{"compound": "(001)-oriented Mg₂WPd₉ surface", "space_group": "P4/mmm, tetragonal", "method": "the study of adsorption in HSE06+D4 (starting from r2SCAN's structures)", "C* adsorption energy ΔE_ads (hybrid DFT, HSE06+D4) [eV]": 2.38, "E_ads of CH₃ (HSE06+D4) [eV]": 0.78, "HSE06+D4 adsorption energy difference ΔE_C* − ΔE_CH₃* [eV]": 1.60}
{"compound": "(130)-oriented YPdAg surface", "space_group": "Cmcm, orthorhombic", "method": "the study of adsorption in HSE06+D4 (starting from r2SCAN's structures)", "C* adsorption energy ΔE_ads (hybrid DFT, HSE06+D4) [eV]": 3.21, "E_ads of CH₃ (HSE06+D4) [eV]": 0.39, "HSE06+D4 adsorption energy difference ΔE_C* − ΔE_CH₃* [eV]": 2.82}
{"compound": "(112)-oriented BaIr₂Zn₂ surface", "space_group": "I4/mmm, tetragonal", "method": "the study of adsorption in HSE06+D4 (starting from r2SCAN's structures)", "C* adsorption energy ΔE_ads (hybrid DFT, HSE06+D4) [eV]": 1.58, "O* adsorption energy ΔE_ads (hybrid DFT, HSE06+D4) [eV]": 0.38, "HSE06-D4 adsorption energy of C relative to that of O [eV]": 1.206}